{"compound": "HfO2", "system": "recoil event initiated on the oxygen sublattice, monoclinic P2_1/c baddeleyite structure with a < b < c and β = 99°, CN = 4 (Hf), 192-atom cell, 0 K, knock-on about 3° from the direction straight away from one bonded neighbour, 43° off aiming at a bonded neighbour, 129° to [001], line of flight 0.9 Å from the O atom 3.7 Å in front, one MD trajectory after a 35.7 eV recoil", "method": "r2SCAN molecular dynamics", "number of hafnium vacancies remaining": 0.00, "number of oxygen vacancies remaining": 1, "final N_int + N_off-site + N_antisite": 1, "like-atom replacement count": 0.00, "final PKA displacement [Å]": 4.5}